Simulation summary

## rhombohedral lead fluoride in R-3m, No. 166, F-site S, under -3% of biaxial strain in the (111) plane, 1 in 16
PBEsol results
unit-cell edge length a: 4.041 Å
cell length c: 11.04 Å
average distance from the dopant site to its 10 nearest neighbors: 2.929 Å
ΔV/V (per-atom volumes): 4.355 %

## Sb<sub>2</sub>As<sub>2</sub>P<sub>3</sub>I<sub>3</sub>, two-dimensional structure
HSE06@PBE results
calculated band gap: 0.52 eV